| Crystal | Symmetry | Functional | Mean atomic volume [A^3/atom] |
|---|---|---|---|
| rhombohedral Zr$_2$AsP | R3m, No. 160 | r2SCAN | 19.5 |
| orthorhombic Ni$_3$GeAs | Pmmn, No. 59 | r2SCAN | 12.6 |